Calculated properties

NaCu3TiS4 (space group P-43m) by DD-r2SCANH → calculated minimum direct energy gap 3.405 eV
ordered Al2Se1.5S1.5 (space group Cm), -0.5% [001] uniaxial strain by r2SCAN+D4 → calculated minimum direct energy gap 1.984 eV
Na2YBiTe4 (space group P2/m), under biaxial strain of +1% in the (100) plane by HSE → calculated minimum direct energy gap 2.040 eV
BaAgP (space group P-6m2), -4.5% uniaxial strain along [0001] by HSE → calculated minimum direct energy gap 1.473 eV, strain-induced change in total energy 14.82 meV/atom, uniaxial stress σ (positive in tension) -3.973 GPa
InTaO4 (indium tantalate) (space group C2/m) by GW (G0W0 from r2SCAN) → calculated minimum direct energy gap 5.743 eV
Ba3Sr3As2PBr3 (space group Cm), under biaxial strain of +2.4% in the (010) plane by HSE → calculated minimum direct energy gap 2.067 eV
K2NaH2F (space group Cm), under biaxial strain of -2.4% in the (001) plane by GW (G0W0 from r2SCAN) → calculated minimum direct energy gap 6.543 eV
AgAu3Br3I (space group Cm) by RS-DDH → calculated minimum direct energy gap 4.079 eV